ordered Ge1.5Si1.5N4 (Pm, No. 6) ((001)-plane biaxial strain: +0.8%) was studied in PET-OMAD-S (machine-learned potential), where its average volume per atom equals 11.5 Å^3/atom.
Within r2SCAN, CuAlTi2O6 (R3) (+2.4% biaxial strain in the (0001) plane, other dimensions held) is found to have an average nearest-neighbor distance ⟨dNN⟩ of 1.921 Å, a d_min(Al–first shell) of 1.919 Å and a maximum first-shell bond length around aluminum of 2.009 Å.
Within PBEsol, CoCuAl2 (P4/mmm, No. 123) is found to have a DOS within ~0.2 eV of EF of 0.484 states/eV per atom.
CoPt2NiSi4 (Pm, No. 6) ((001)-plane biaxial strain: +0.5%) was studied in MACE-MPA-0 (machine-learned potential), where its average volume per atom equals 13.6 Å^3/atom.